DFT results

Formula	Space group	System	Method	Remark	Net moment [μB per atom]
tetragonal BaHo₂PdO₅	P4/mbm	-	PBEsol	-	0.89
Co2PtNi2	C2/m	(001) surface, 12.1 Å film	r2SCAN	-	1.15
Zr3FeCo2Ga3	P-62m	-	MN15-L	-	0.31
monoclinic FePt₃Ga	C2/c	(100)-oriented surface, 6.5 Å thin film	HISS	-	0.79
cubic K₂NaCrH₆	Fm3̄m	(110)-oriented surface, 11.4 Å thin film	HSE06	-	0.30
tetragonal Pt₂NiZn	I4/mmm	(100)-oriented surface, 7.8 Å thin film	PBEsol	-	0.22
TiNbCo4Al2	P4/mmm	-	rSCAN	-	0.38
rhombohedral Zr₃VSe₈	R3̄m	two-dimensional structure, thickness of 2 layers	HSE06+D3(BJ)	doubtful: the run may have ended in a false, metastable or unconverged electronic or spin state	0.12
cubic HoOH	F4̄3m	(110)-oriented surface, 3.7 Å thin film	r2SCAN	-	1.33
hexagonal Ru₃Co	P6₃/mmc	(0001)-oriented surface, 4.2 Å thin film	PBEsol+SOC	-	0.18
orthorhombic ZnVO₃	Cmcm	-	TM	-	0.20
monoclinic CoPdNi	C2/m	(100)-oriented surface, 15.9 Å thin film	r2SCAN	-	1.04
tetragonal FeRh₅Ga₄	P4/mmm	(110)-oriented surface, 8.4 Å thin film	AM05	-	0.42
Fe2PdNi	I4/mmm	(100) surface, 5.4 Å film	PBEsol	-	1.74
PbS₂	-	slab cut parallel to the (010) plane, thickness ≈ 10 Å, Mn substituted for the outermost Pb	PBEsol	-	1.07
rhombohedral Co₂AgCu	R3m	(112̄0)-oriented surface, 6.5 Å thin film	HSE12s	-	1.07
PdNi5	P-6m2	(11-20) surface, 6.3 Å film	HISS	-	0.79
trigonal CoPtCu₄	P3̄m1	(101̄0)-oriented surface, 6.7 Å thin film	PBEsol	-	0.28
orthorhombic In₂VO₅	Cmcm	(001)-oriented surface, 5.1 Å thin film	r2SCAN	-	0.10
cubic HfNbMn₂	Fm3̄m	(110)-oriented surface, 6.5 Å thin film	mBEEF	-	0.81
TiFePt₂	-	slab cut parallel to the (100) plane, thickness ≈ 8 Å, indexed as {110} in the underlying tetragonal cell, Mn substituted for the outermost Fe	r2SCAN	doubtful	0.73
tetragonal CoNi₂Cu	I4/mmm	(100)-oriented surface, 3.5 Å thin film	r2SCAN	-	0.86
orthorhombic GdPd₂SiGe	Cmcm	-	r2SCAN	-	1.43
HMnCl3	P-1	-	HSE06	not the ground state	1.00
triclinic NaLiMnI₃Br	P1	-	r²SCAN+rVV10	-	0.71
CrSeI	Pmmn	sheet, 3 layers	rVV10	-	1.00
VPtS4	C2/m	sheet, 1 layer	HSE06+D3(BJ)	-	0.17
tetragonal Sc₅CoGa₄	P4/mmm	-	r2SCAN	-	0.07
CrCo5Ga4	P4/mmm	-	PBEsol	-	0.36
L12 VCo₃	-	(111)-oriented surface, 10.0 Å thin film	vdW-DF2	doubtful	0.45
tetragonal FeCoSn₂	P4/mmm	-	WC	-	0.35
orthorhombic Co₄Pt₃Ni	Immm	(010)-oriented surface, 9.3 Å thin film	HISS	doubtful: the cells may be in different spin or electronic states, so their differences needn't come from the stated change	1.27